At the PBE level, B1 BaO shows a formation energy of -2.5 eV per atom. As measured, it has a formation enthalpy of -553.5 kJ/mol.
At the r2SCAN+rVV10 level, FIPt [Pc, #7] shows a formation energy of -0.6 eV per atom.
According to r2SCAN+rVV10, InK3P2 [Ibam, #72] has a formation energy of -0.5 eV per atom.
At the HSEsol level, AgKS [P-6m2, #187] shows a formation energy of -0.7 eV per atom.
At the r²SCAN level, AlF6Lu [Fm-3m, #225] shows a formation energy of -4.1 eV per atom.
At the r²SCAN level, Bi2Cl2F2O [C2/m, #12] shows a formation energy of -1.8 eV per atom.
At the r²SCAN level, Ir6Mn6Re [I4/mmm, #139] shows a formation energy of -0.4 eV per atom.
According to r²SCAN, CdPd2Sr2 [Immm, #71] has a formation energy of -0.6 eV per atom.